According to DFT-r2SCAN, ZrRhAg₂ (I4/mmm) has a phonon-limited resistivity at 300 K of 13.4 μΩ cm.
According to DFT-PBEsol, ScZrRuZn (F-43m) has a phonon-limited resistivity at 300 K of 41.3 μΩ cm.
According to DFT-r2SCAN, Ta3Mo5 (Fmmm) has a phonon-limited resistivity at 300 K of 5.6 μΩ cm.
At the DFT-PBEsol level, Al₃C (R-3m) shows a phonon-limited resistivity at 300 K of 9.4 μΩ cm.
According to DFT-PBEsol, Ti2PtAl3 (Cmmm) has a phonon-limited resistivity at 300 K of 25.8 μΩ cm.
According to DFT-r2SCAN, HfVW (P4/nmm) has a phonon-limited resistivity at 300 K of 44.2 μΩ cm.
At the DFT-PBEsol level, ScRhZn₂ (I4/mmm) shows a phonon-limited resistivity at 300 K of 16.1 μΩ cm.
According to DFT-r2SCAN, TaPtCu (P-6m2) (remark: doubtful) has a phonon-limited resistivity at 300 K of 22.5 μΩ cm.
At the DFT-r2SCAN level, La₂NiZnSi₂ (Pmm2) shows a phonon-limited resistivity at 300 K of 94.6 μΩ cm.
At the DFT-PBEsol level, CaScSe₂ (R-3m) (on the lattice of CaYSe2) shows a phonon-limited resistivity at 300 K of 39.8 μΩ cm.
At the DFT-PBEsol level, ScCuSi (P-62m) shows a phonon-limited resistivity at 300 K of 26.2 μΩ cm.
At the DFT-PBEsol level, L10 PtCd shows a phonon-limited resistivity at 300 K of 3.5 μΩ cm.
At the DFT-r2SCAN level, BaRhIrGa₂ (I-4m2) shows a phonon-limited resistivity at 300 K of 33.1 μΩ cm.
According to DFT-PBEsol, Ta₂NiAl₃ (P6₃/mmc) (at 10 GPa) has a phonon-limited resistivity at 300 K of 13.8 μΩ cm.
According to DFT-r2SCAN, BaPd₂Cu₃ (P6/mmm) has a phonon-limited resistivity at 300 K of 11.1 μΩ cm.
According to DFT-r2SCAN, TiMo₂Ir (F-43m) has a phonon-limited resistivity at 300 K of 47.1 μΩ cm.